Calculated properties

compound	case	theory	remark	result
gas-phase dissociation SiMe2I → SiMe2 + I	-	r²SCAN-D4//ωB97X-D3(BJ)	not checked against measurements	BDE at 0 K 2.68 eV
amorphous InGaZnO$_4$ with a low mass density of 5.53 g cm⁻³	O atom (bonded to 1 In, 1 Ga and 2 Zn; 3.64 Å from the defect) at interstitial H (charge -1; as a hydroxyl; nearest metals Zn at 2.6 Å, In at 2.8 Å, Ga at 2.9 Å, Ga at 2.9 Å and In at 3.1 Å)	LAK on r²SCAN geometries	such values missed their lab check; a learned potential made the glass; it may ionize in a larger cell; metals trap two of the electrons, and in HSE06 such forms are almost never as stable as charge +1	C_Q(¹⁷O) -3.18 MHz